Calculated properties

[r²SCAN] amorphous In-Zn oxide (In:Zn = 1:3), O atom (bonded to 4 Zn; 2.72 Å from the defect) at an O vacancy (charge 0; the missing O was bonded to 1 In and 3 Zn; nearest metals Zn at 1.6 Å, Zn at 1.8 Å, In at 1.9 Å, Zn at 3.1 Å and Zn at 3.2 Å) (remark: such values missed their lab check; a learned potential made the glass; it may ionize in a larger cell): C_Q(¹⁷O) = -1.42 MHz, EFG tensor asymmetry = 0.74
[ωB97M-V/SMD//B3LYP-D4 with no outer waters] formation of [Ta(C2H6O7P2)(OH)3(H2O)] from [TaO(OH)3(H2O)2] and C2H8O7P2 in aqueous solution with release of 2 H2O, ligand, in any protonation state: 1-hydroxyethane-1,1-diphosphonate (remark: not checked against measurements, and ωB97M-V/SMD's mean absolute error on binding constants is 8.1 log units): log K at 25 °C = 17.5, standard free energy of reaction (ΔG°_r, 25 °C) = -99.7 kJ mol⁻¹
[LAK + Landauer transport] the asymmetric 48.9° grain boundary (1 -4 0)/(-10 -2 7) (Σ51) in bcc Mo (remark: the same calculation in r2SCAN missed its lab check): areal resistance = 1.07 fΩ m², average probability that an electron coming from the (1 -4 0) grain is reflected = 56.5 %, average probability that an electron coming from the (-10 -2 7) grain is reflected = 54.4 %, Landauer conductance per unit area = 0.5202 ×10¹⁵ S/m²
[r2SCAN with semicore states] a-InZnO (In:Zn = 1:2), Zn atom (bonded to 4 O at 1.95 to 2.11 Å), non-defective cell, melt-quench realization 1 (remark: such values missed their lab check; a learned potential made the glass): ⁶⁷Zn quadrupole coupling C_Q (eQV_zz/h) = 22.9 MHz
[r2SCAN+rVV10] silanol-terminated alpha-cristobalite SiO2 (101) surface, 4.9 OH nm⁻², all single silanols, etch step (*NH)2(*O)SiF + H(g) → (*NH)(*O)SiHF + *NH• (H• breaking the Si-N back bond, from the Si side; NH in place of two of the site's O neighbours), lateral cell area of 1.63 nm² (remark: the product is barely a minimum): d(Si–H) of the new bond in the product = 1.47 Å
[LAK on r2SCAN geometries] amorphous In-Ga-Zn oxide (In:Ga:Zn = 2:1:1), O atom (bonded to 3 In and 1 Zn at 1.97 to 2.34 Å), defect-free, quenched sample 3 (remark: such values missed their lab check; a learned potential made the glass): C_Q(¹⁷O) = -1.88 MHz
[ωB97M-V/SMD//B3LYP-D4] aqueous oxidation of the Si-Si bond of Si(SiH3)(SnH3)(OH)-SiH3 (a cluster model of SiGeSn) by peracetic acid, multistep oxidation in 1 M etchant with 3 extra explicit solvent waters (remark: this method missed its lab check): free energy of the pre-reaction complex with respect to the isolated reactants at 25 °C = 19.4 kJ mol⁻¹, free energy of TS1 with respect to the isolated reactants at 25 °C (Si–O formation with 2 H transfers) = 71.5 kJ mol⁻¹, free energy ΔG of the reaction intermediate referenced to infinitely separated reactants (adduct, 25 °C) = 64.2 kJ mol⁻¹, Gibbs free energy of TS2 (Si–O bond formation, Si–Si and O–O bond cleavage, 2 H transfers) relative to the separated reactants at 25 °C = 84.7 kJ mol⁻¹, ΔG(separated reactants → product complex) at 25 °C = -505.9 kJ mol⁻¹
[LAK on r2SCAN geometries] non-crystalline In–Ga–Zn oxide with [In]:[Ga]:[Zn] = 4:2:3, Zn atom (bonded to 5 O; 2.81 Å from the defect) at interstitial H (charge +1; as a hydroxyl; nearest metals Zn at 2.5 Å, Zn at 2.7 Å, Zn at 2.8 Å, In at 2.9 Å and Ga at 3.6 Å) (remark: such values missed their lab check; a learned potential made the glass): ⁶⁷Zn quadrupole coupling C_Q (eQV_zz/h) = -23.1 MHz
[r²SCAN] Cu in Fm-3m, cubic, uniaxial strain ⊥ (110), zero transverse strain (remark: past the first instability in r2SCAN): ΔV/V_0 at 51% tensile strain = 51.0 %, ΔV/V_0 at 54% tensile strain = 54.0 %, ΔV/V_0 at 57% tensile strain = 57.0 %, ΔV/V_0 at 60% tensile strain = 60.0 %, ΔV/V_0 at 63% tensile strain = 63.0 %
[rev-vdW-DF2] saddle-point configuration for an inward N hop at the (Al,Ni)-terminated NiAl(110) surface, 1.4 nitrogen atoms nm⁻², on the path linking the energetically preferred shallow (≤ 2.15 Å) and deeper (2.15–4.3 Å) subsurface positions: N z-coordinate relative to the top atoms of the clean slab (positive towards vacuum) = -3.59 Å, shortest N–Al distance = 1.84 Å, shortest N–Ni distance = 1.90 Å, Bader charge on N = -1.81 e
[B2GP-PLYP-D3(BJ)//ωB97X-D3(BJ)] the gas-phase dissociative ionization e⁻ + Rh(CO)(CNMe) → Rh(CO)⁺ + CNMe + 2 e⁻, CNMe: methyl isocyanide (remark: not checked against measurements): reaction threshold energy from thermochemistry at 0 K = 9.89 eV
[RPBE//rev-vdW-DF2] CH3CO adsorbate on Ru(0001) (remark: the same calculation in rev-vdW-DF2 missed its lab check): formation energy (gas-phase references: CH4, H2O, H2) = 2.30 eV
[r²SCAN] InGaZnO4 in the amorphous phase, Ga atom (bonded to 4 O; 2.66 Å from the defect) at interstitial H (charge -1; as a hydroxyl; nearest metals In at 2.5 Å, Ga at 2.6 Å, Ga at 2.7 Å, In at 2.8 Å and Ga at 2.9 Å) (remark: such values missed their lab check; a learned potential made the glass; metals trap two of the electrons, and in HSE06 such forms are almost never as stable as charge +1): NQCC C_Q for Ga-71 = 26.1 MHz, EFG tensor asymmetry = 0.73
[HSE] zinc-blende Si0.5Ge0.5, nearest-neighbor V_Si–C_Si pair, atomically ordered alloy, net magnetization 0 μB/cell (q = 0), 1 μB/cell (q = -1) (remark: the same atoms are lower as another defect; the spin is unsure; such energies were too low in their lab check): E_em^vert (e⁻ capture, initial q = 0) = 0.50 eV, Franck-Condon photoionization energy for electron release from charge -1 = 0.82 eV, vertical luminescence energy for valence-band hole capture, initial defect charge -1 = 0.27 eV, vertical valence-band-to-defect transition energy, initial charge 0 = 0.59 eV
[GGA-PBEsol] t-ZrO2:Ge (P42/nmc, Ge/total cations = 12.5%, dopants grouped on neighboring cation sites), fully relaxed Zr28Ge4O64 supercell (remark: the same calculation in r2SCAN+rVV10 missed its lab check): one third of the trace of the static dielectric tensor at fixed strain = 39.4, smallest principal static relative permittivity, strain-clamped = 20.4, intermediate principal static dielectric constant at constant strain = 46.9, largest principal static dielectric constant at fixed strain = 50.8
[HSE06 on r2SCAN geometries] amorphous Ga2O3, O atom (bonded to 3 Ga; 2.95 Å from the defect) at interstitial H (charge -1; as H on metal; nearest metals Ga at 1.5 Å, Ga at 3.0 Å, Ga at 3.1 Å, Ga at 3.1 Å and Ga at 3.2 Å) (remark: such values missed their lab check; a learned potential made the glass; usually not the lowest form at this charge): C_Q(¹⁷O) = 5.03 MHz
[HSE06 on r2SCAN geometries] a-GaZnO (Ga:Zn = 5:1), O atom (bonded to 3 Ga; 3.68 Å from the defect) at interstitial H (charge -1; as H on metal; nearest metals Ga at 1.5 Å, Ga at 1.8 Å, Ga at 3.0 Å, Ga at 3.1 Å and Ga at 3.2 Å) (remark: such values missed their lab check; a learned potential made the glass; usually not the lowest form at this charge): C_Q(¹⁷O) = 6.30 MHz
[r2SCAN+rVV10] zinc-doped wurtzite BeO (16.7% of cation sites), 0 GPa, Be40Zn8O48 quasirandom supercell, single configuration, one polar domain (remark: not checked against measurements): piezoelectric coefficient e33 = 0.50 C/m2, piezoelectric coefficient e31 = -0.29 C/m2, piezoelectric coefficient e15 = -0.15 C/m2, e31,f piezoelectric coefficient of a substrate-clamped film = -0.42 C/m2
[rev-vdW-DF2] the reaction Ti(cyclo[CCHCHCHCH])(Cp)* → Ti(Cp)* + cyclo[CCHCHCHCH]* on Si-terminated C49-TiSi2(021) (axes a < c < b) (remark: the surface itself rearranges): d_TS(Ti-C), breaking bond = 2.66 Å, absolute value of the transition-state imaginary frequency, frozen slab = 53 cm-1, net QTAIM charge on the adsorbate in the transition state = -0.31 e, zero-point energy contribution to the forward activation barrier = -0.07 eV
[r²SCAN] 4H-SiC, nearest-neighbor O_C–B_C pair, 4H polytype, charge -1, C1 symmetry, atom: the defect's O, with 2 Si as neighbours: highest local vibrational mode (LVM) frequency with only this atom allowed to move = 838 cm-1, middle principal Einstein frequency of the atom with the rest of the lattice held fixed = 406 cm-1, single-atom vibrational frequency in the softest direction with all other atoms frozen = 325 cm-1
[r2SCAN+rVV10] Hf(MeCp)2Me(OMe) adsorbed on hydroxylated α-Al2O3(0001), with 15.3 bridging OH per nm², coverage 0.73 per nm², intact (remark: not checked against measurements): E_slab+ads − E_slab − E_ads,free = -1.04 eV
[ωB97M-V//ωB97X-D3(BJ)] gas-phase dissociative ionization e⁻ + RuCpCl(CO)2 → RuCl(CO)2 + Cp⁺ + 2 e⁻ (remark: not checked against measurements): reaction threshold energy from thermochemistry at 0 K = 11.82 eV
[transition-state theory on rev-vdW-DF2//r2SCAN+rVV10] Si(100)-(2×1), with one Cl on each dimer atom, reaction aniline → NHPh* + H* (by N-H scission, opening one of the surface's Si-Si bonds), 1.18 nm² cell, gas at 10 Pa (remark: this method missed its lab check on sticking probabilities; the product can fall back, so it assumes a further step that takes 1 s; with estimated vibrations): log10 of the net rate per site in s⁻¹ at 150 °C, ignoring competing reactions = -16.5, log10 of the net rate per site in s⁻¹ at 250 °C, ignoring competing reactions = -16.0, log10 of the net rate per site in s⁻¹ at 350 °C, ignoring competing reactions = -15.7, log10 of the net rate per site in s⁻¹ at 450 °C, ignoring competing reactions = -15.5
[r2SCAN+rVV10 with PBEsol's Born charges and ε∞] anatase-phase TiO2 in which 2 Al and 2 Ta replace Ti atoms in a cell of 8 formula units, energetically most favorable arrangement found, stress-free cell (C222), referred to ideal anatase axes with a ≤ b, mechanically clamped single-domain response at 0 K (remark: this method missed its lab check): relative permittivity ε_r in the b direction from the D–E chord between ±1 MV/cm = 30.4, change in polarization along b on applying 1 MV/cm = 2.61 μC cm⁻², volumetric capacitive energy density at 1 MV cm⁻¹ along b = 1.29 J/cm³